Computed values

Crystal & Symmetry & Case & Theory & Remark & Result \\
\hline
Nb-V-W compound Nb$_2$VW & P4/mmm & - & HSE06 & - & lowest q = 0 optical phonon frequency ν$_{opt}$ (minus sign if imaginary) 113.1 cm⁻¹ \\
Mn-Pt-Co compound MnPtCo$_4$ & Cmmm & - & PET-OMat-S (machine-learned potential) & - & lowest q = 0 optical phonon frequency ν$_{opt}$ (minus sign if imaginary) 120.5 cm⁻¹ \\
NbCo$_2$Si (niobium cobalt silicide) & Fm$\bar{3}$m & - & PBEsol & - & lowest q = 0 optical phonon frequency ν$_{opt}$ (minus sign if imaginary) 109.3 cm⁻¹; 589 nm reflectivity 53.51 %; refractive index at 589 nm 5.013; optical constant k at λ = 589 nm 2.642; refractive index at 193 nm 1.749; optical constant k at λ = 193 nm 2.450 \\
TaSn & P63/mmc & - & vdW-DF-cx & - & lowest q = 0 optical phonon frequency ν$_{opt}$ (minus sign if imaginary) -48.44 cm⁻¹ \\
O8 Sc1 Se2 Tl1 & P$\bar{3}$m1 & - & MACE-MPA-0 (machine-learned potential) & - & lowest q = 0 optical phonon frequency ν$_{opt}$ (minus sign if imaginary) -73.77 cm⁻¹ \\
AgPt3Cu2Al3 & Pmm2 & - & MACE-MPA-0 (machine-learned potential) & - & lowest q = 0 optical phonon frequency ν$_{opt}$ (minus sign if imaginary) -162.0 cm⁻¹ \\
SrPd$_4$O$_8$ (strontium palladium oxide) & R$\bar{3}$m & - & MACE-MPA-0 (machine-learned potential) & - & lowest q = 0 optical phonon frequency ν$_{opt}$ (minus sign if imaginary) 75.86 cm⁻¹ \\
Fe8 Ge1 Si1 Y2 & Immm & - & PET-OMat-S (machine-learned potential) & - & lowest q = 0 optical phonon frequency ν$_{opt}$ (minus sign if imaginary) 109.2 cm⁻¹ \\
ordered HgSe$_{0.125}$Te$_{0.875}$ & Pmm2 & - & Stillinger-Weber (force field) & - & lowest q = 0 optical phonon frequency ν$_{opt}$ (minus sign if imaginary) 35.91 cm⁻¹ \\
YInRu$_2$O$_7$ (yttrium indium ruthenium oxide) & Imma & - & SevenNet-l3i5 (machine-learned potential) & not the ground state & lowest q = 0 optical phonon frequency ν$_{opt}$ (minus sign if imaginary) 62.40 cm⁻¹ \\
Fe-Pt-Ni compound FePtNi$_3$ & Imm2 & - & EAM (force field) & - & lowest q = 0 optical phonon frequency ν$_{opt}$ (minus sign if imaginary) 65.30 cm⁻¹ \\
C$_5$H$_9$NO$_3$S & P1 & at 1.5 GPa & HSE06+D3(BJ) & - & lowest q = 0 optical phonon frequency ν$_{opt}$ (minus sign if imaginary) 80.19 cm⁻¹ \\
C3 S8 & P$\bar{1}$ & at 3 GPa & rVV10 & - & lowest q = 0 optical phonon frequency ν$_{opt}$ (minus sign if imaginary) 51.63 cm⁻¹ \\
Fe3CoPtNi7 & Pmmm & - & EAM (force field) & - & lowest q = 0 optical phonon frequency ν$_{opt}$ (minus sign if imaginary) 87.25 cm⁻¹ \\
Fe-Pd-Co compound Fe$_2$Pd$_8$Co & C2/m & - & MACE-MPA-0 (machine-learned potential) & - & lowest q = 0 optical phonon frequency ν$_{opt}$ (minus sign if imaginary) 79.56 cm⁻¹ \\
InAlO$_3$ (indium aluminum oxide) & R3c & -2% biaxial strain in the (10-10) plane & PBEsol & - & lowest q = 0 optical phonon frequency ν$_{opt}$ (minus sign if imaginary) 141.7 cm⁻¹; mean clamped-ion dielectric constant 4.262; direction-averaged n(0) 2.064 \\
Sr6In2O & Fm-3m & - & PBEsol & - & lowest q = 0 optical phonon frequency ν$_{opt}$ (minus sign if imaginary) -37.56 cm⁻¹ \\
Bi$_2$FeAlO$_6$ (bismuth iron aluminum oxide) & P4/mmm & - & MACE-MPA-0 (machine-learned potential) & - & lowest q = 0 optical phonon frequency ν$_{opt}$ (minus sign if imaginary) -256.1 cm⁻¹ \\
As1 Ba2 O6 Sb1 & Cm & - & SevenNet-l3i5+D3(BJ) (machine-learned potential) & - & lowest q = 0 optical phonon frequency ν$_{opt}$ (minus sign if imaginary) 26.62 cm⁻¹ \\
Cu₂RhCl₆ & R3̄ & - & rVV10 & - & lowest q = 0 optical phonon frequency ν$_{opt}$ (minus sign if imaginary) 55.29 cm⁻¹ \\
Zr5Se4 & I4/m & - & PBEsol & - & lowest q = 0 optical phonon frequency ν$_{opt}$ (minus sign if imaginary) 87.42 cm⁻¹ \\
Hg1 Pb2 S2 Te1 & Cm & - & PET-MAD-S 1.6 (machine-learned potential) & - & lowest q = 0 optical phonon frequency ν$_{opt}$ (minus sign if imaginary) 27.57 cm⁻¹ \\
CsKPb2As2 & P3m1 & - & PET-OMat-S+D3(BJ) (machine-learned potential) & - & lowest q = 0 optical phonon frequency ν$_{opt}$ (minus sign if imaginary) 29.55 cm⁻¹ \\
Hf-Zn-Al compound Hf$_5$Zn$_2$Al & I4/mmm & - & PET-MAD-S 1.6 (machine-learned potential) & - & lowest q = 0 optical phonon frequency ν$_{opt}$ (minus sign if imaginary) 88.84 cm⁻¹ \\
Sr2Pt6Si & C2/m & - & PBEsol & - & lowest q = 0 optical phonon frequency ν$_{opt}$ (minus sign if imaginary) 63.44 cm⁻¹ \\
Au7Pb & Fm-3m & - & WC & - & lowest q = 0 optical phonon frequency ν$_{opt}$ (minus sign if imaginary) 49.75 cm⁻¹ \\
BaSc$_2$HfO$_6$ (barium scandium hafnium oxide) & P4/mmm & - & MACE-MPA-0+D3(BJ) (machine-learned potential) & - & lowest q = 0 optical phonon frequency ν$_{opt}$ (minus sign if imaginary) -251.6 cm⁻¹ \\
As1 I1 Te1 & P3m1 & - & rev-vdW-DF2 & - & lowest q = 0 optical phonon frequency ν$_{opt}$ (minus sign if imaginary) 69.62 cm⁻¹ \\
As1 Ba4 I5 & Immm & - & MACE-MPA-0 (machine-learned potential) & - & lowest q = 0 optical phonon frequency ν$_{opt}$ (minus sign if imaginary) 15.89 cm⁻¹ \\
Co4Pt3Ni & Immm & - & EAM (force field) & - & lowest q = 0 optical phonon frequency ν$_{opt}$ (minus sign if imaginary) 89.37 cm⁻¹ \\
Ba1 Ca1 Ga1 O6 Ru1 & F$\bar{4}$3m & - & PBEsol & not the ground state & lowest q = 0 optical phonon frequency ν$_{opt}$ (minus sign if imaginary) -173.2 cm⁻¹ \\
Mg2Zn2Se3Te & P3m1 & - & PET-OMat-S (machine-learned potential) & - & lowest q = 0 optical phonon frequency ν$_{opt}$ (minus sign if imaginary) 34.22 cm⁻¹ \\